DFT (LDA) run on ZrBeSi (11-20) surface (P63/mmc), 7.4 Å film finished: vacuum work function = 4.51 eV
DFT-PBEsol run on TaMo3N4 (P-3m1) (remark: without LO-TO splitting) finished: maximum zone-center phonon frequency (no LO-TO splitting) = 610 1/cm
DFT-PBE run on chalcopyrite-type ZnGeP2 (remark: doubtful) finished: static relative permittivity = 14.0 [experiment: static permittivity 11.48 (chalcopyrite)]
MACE-MPA-0 (machine-learned potential) run on KRbSn2O3 (R-3m) finished: c44 = 9.77 GPa, highest Gamma-point phonon wavenumber of the calculated cell = 590.4 1/cm, polycrystalline Poisson's ratio ν (Hill average) = 0.195, polycrystalline longitudinal elastic wave velocity vl = 3.269 km s⁻¹, aggregate shear-wave velocity VS = 2.012 km s⁻¹, elastic Debye temperature θD = 227.5 K
WC run on Nb6CN2 (P-31m) finished: density of electronic states g(E) within roughly 0.4 eV on either side of the Fermi level = 0.382 states/eV per atom
DFT-PBEsol run on Cu3Ni (Pm-3m) finished: density of electronic states g(E) within roughly 0.2 eV on either side of the Fermi level = 0.520 states/eV per atom
DFT (LDA) run on NiSi (Pmmn), (010) surface, 4.9 Å film finished: theoretical energy band gap = 0.00 eV [experiment: bulk NiSi (Pnma): band gap 0 eV (metallic, no gap)]
SevenNet-0 (machine-learned potential) run on TiNb2Co4Al5 (Pm) finished: Voigt–Reuss–Hill shear modulus = 46.00 GPa, Young's modulus E in the Hill approximation = 125.3 GPa, highest Gamma-point phonon wavenumber of the calculated cell = 363.8 1/cm, formation energy referenced to the Pm phases of Ti3Co4Al5 and Nb3Co4Al5 = 2.527 meV atom⁻¹
DFT-PBE run on Fe5Ni (010) surface (Cmmm), 7.8 Å film finished: density of electronic states g(E) within roughly 0.2 eV on either side of the Fermi level = 0.966 states/eV per atom, spin polarization around the Fermi energy = -27.31 %, largest on-site spin moment = 2.844 μ_B
DFT-PBEsol run on RuCuAl4 (11-20) surface (R-3m), 8.2 Å film finished: vacuum work function = 4.47 eV
HSE06@PBE run on ordered In0.5Ga0.5Se (P63mc), isolated sheet, 2 layers finished: theoretical lowest direct band-gap energy E_dir = 1.796 eV
DFT-PBE run on Cs2PdHgICl5 (I4mm) finished: calculated density = 4.211 g/cm³, mean nearest-neighbour distance = 2.697 angstrom, unit-cell parameter a = 7.827 angstrom, c-axis length = 11.29 angstrom, mean shortest distance from Cl to any other atom = 2.350 angstrom, mean shortest distance from I to any other atom = 2.647 angstrom